α-cristobalite SiO2(101) with 4.9 single silanols per nm², etch step (*O)3Si(OH) + H2O(g) → (*O)2Si(OH)2 + *OH (H2O breaking the Si-O back bond), 1.63 nm² cell by ωB97M-V//r2SCAN+rVV10 with a CCSD(T) cluster correction (remark: not checked against measurements) => E$_{ads}$ of the reactant prior to reaction (more negative = stronger binding) -0.66 eV, E(product) − E(separated reactants) 0.40 eV
otherwise H-covered Si(001)-2×1, reaction SiH4(g) → SiH3* + H* (dissociative adsorption) at the two atoms of one dimer (bare Si and bare Si), 2.36 nm² cell by rev-vdW-DF2//r2SCAN+rVV10 (remark: not checked against measurements) => adsorption energy before reaction, E(adsorbed) − E(separated) -0.29 eV, energy of the product relative to the separated reactants -2.15 eV
clean Ge(001)-2×1 with −1.5% in-plane biaxial strain, reaction SiH4(g) → SiH3* + H* (dissociative adsorption) at the two atoms of one dimer (bare Ge and bare Ge), in-plane supercell area 2.48 nm² by HSE06-D3(BJ)//r2SCAN+rVV10 (remark: not checked against measurements) => adsorption energy before reaction, E(adsorbed) − E(separated) -0.47 eV, energy of the product relative to the separated reactants -1.54 eV
bare α-Al2O3(0001), reaction H2 → H* + H* (dissociative adsorption), 1.37 nm² cell by ωB97M-V//r2SCAN+rVV10 (remark: not checked against measurements) => adsorption energy before reaction, E(adsorbed) − E(separated) -0.21 eV, energy of the product relative to the separated reactants -0.50 eV
Cl-terminated Si$_{0.5}$Ge$_{0.5}$(001)-(2×1), pseudomorphically strained to Si (−2.0%), reaction GeH4(g) + Cl* → H* + GeH3Cl(g) (exchange with a surface group; the two bonds swap partners) at a surface Si atom, in-plane supercell area 2.36 nm² by HSE06-D3(BJ)//r2SCAN+rVV10 (remark: not checked against measurements; one random arrangement of the alloy) => adsorption energy before reaction, E(adsorbed) − E(separated) -0.17 eV, reaction energy ΔE, separated reactants → separated products 0.27 eV, energy of reaction from isolated reactants to adsorbed products, before any product desorbs 0.12 eV, E$_{des}$ (product) 0.15 eV
otherwise H-covered 4H-SiC(000-1) with bilayer steps, reaction H(g) + Cl* → HCl(g) (abstraction by a radical) at a surface Si atom at a step's edge, a neighbouring Si bears H, 2.62 nm² cell by HSE06-D3(BJ)//r2SCAN+rVV10 (remark: not checked against measurements) => adsorption energy before reaction, E(adsorbed) − E(separated) -0.05 eV, reaction energy ΔE, separated reactants → separated products 0.39 eV, energy of reaction from isolated reactants to adsorbed products, before any product desorbs 0.18 eV, E$_{des}$ (product) 0.21 eV
β-Si$_3$N$_4$(0001) surface with 6.0 NH$_2$ and 6.0 NH groups per nm², etch step (*N)2(*NH)Si(NH2) + H2O(g) → (*N)2Si(NH2)(OH)···*NH2 (H2O adding across the Si-N back bond (to *NH)), 1.50 nm² slab cell by ωB97M-V//r2SCAN+rVV10 (remark: not checked against measurements) => E$_{ads}$ of the reactant prior to reaction (more negative = stronger binding) -0.39 eV, E(product) − E(separated reactants) 1.05 eV
amorphous HfO$_2$ with an unpassivated surface, etch step PF3(g) → F (on 1 Hf) + PF2 (on 1 O) (PF3 breaking its P-F bond), 1.19 nm² slab cell by RPBE//r2SCAN+rVV10 (remark: not checked against measurements; one patch of a glass that a learned potential made) => E$_{ads}$ of the reactant prior to reaction (more negative = stronger binding) -0.03 eV, E(product) − E(separated reactants) -1.17 eV
InGaZnO$_4$ (amorphous, clean surface), etch step PF3(g) → F (on 1 In and 1 Zn) + PF2 (on 1 O) (PF3 breaking its P-F bond), A$_{cell}$ = 1.16 nm² by rev-vdW-DF2//r2SCAN+rVV10 (remark: not checked against measurements; one patch of a glass that a learned potential made) => E$_{ads}$ = E(surface + reactant) − E(surface) − E(reactant) -0.56 eV, E(product) − E(separated reactants) -1.20 eV